compound & space group & system & method & remark & result \\
\hline
CdHg$_{2}$STe$_{2}$ & P3m1, trigonal & - & DFT-HSE06 & - & calculated band gap 0.16 eV \\
Ta$_{6}$Cr$_{2}$MoCo$_{3}$ & Immm, orthorhombic & - & DFT-HSE06 & - & volume 15.0 Å³ per atom \\
ZnNbCu$_{4}$ & F-43m, cubic & - & DFT-PBEsol & - & lowest optical phonon at the zone centre (negative if imaginary) 74.93 cm⁻¹ \\
CrIrSe & Cmcm & - & r²SCAN+rVV10 & - & volume 17.7 Å³ per atom \\
Ca$_{2}$CuO$_{3}$ & Immm, orthorhombic & +2% biaxial strain in the (100) plane, other dimensions held & DFT-PBEsol & - & density of states within about 0.2 eV of the Fermi level 0.120 states/eV per atom; energy relative to the unstrained cell 11.33 meV/atom; mean in-plane stress, positive in tension 7.068 GPa \\
CsRbAgSb & P2$_{1}$/m, monoclinic & - & DFT-HSE06 & - & calculated band gap 1.70 eV \\
AuCaBi & F-43m & - & DFT-PBEsol & - & lowest optical phonon at the zone centre (negative if imaginary) 92.61 cm⁻¹ \\
YSc$_{2}$InN & P4/mmm, tetragonal & +0.75% uniaxial strain along [110] & DFT (LDA) & without LO-TO splitting & highest zone-center phonon frequency 503 cm⁻¹ \\